r²SCAN with HSE06 band edges run on tetragonal BaTiO3 (space group P4mm), P on Ti's site, in the growth that favours it most, with chemical potentials relative to the elements of -0.32 eV for P and -2.32 eV for Ti (remark: the perfect host is probably unstable at 0 K; not checked against measurements) finished: E_f(q = +1, E_F = E_VBM) = -0.82 eV, E_f(q = -1, E_F = E_VBM) = 6.53 eV, midgap formation energy = 0.83 eV
DFT-PBEsol run on 1L-SnTe in the SnS-type phase, +2% in-plane biaxial strain, relaxed starting from a polar phase (remark: not checked against measurements) finished: E_v vs. top-surface vacuum level = -4.258 eV, E_CBM − E_vac (top side) = -3.552 eV
PBE0-D3(BJ)//ωB97X-D3(BJ) run on ion-pair production in the gas phase (e + PHBr → PBr⁺ + H⁻ + e) (remark: not checked against measurements) finished: minimum energy thermochemically required for the reaction at 0 K = 11.44 eV
r²SCAN+rVV10 run on otherwise Cl-terminated Si(001)-(2×1) with rebonded SB steps, reaction CH3* + H* → CH4(g) (recombinative desorption) at two neighbouring rebonded atoms at a step's foot (Si-CH3 and Si-H), 4.73 nm² surface cell finished: d(C–H) at the TS (bond formed) = 1.33 Å, transition-state interatomic distance of the Si–C bond broken in the reaction = 2.13 Å, transition-state interatomic distance of the Si–H bond broken in the reaction = 2.02 Å, lower bound on ν_imag at the transition state = 1111 cm⁻¹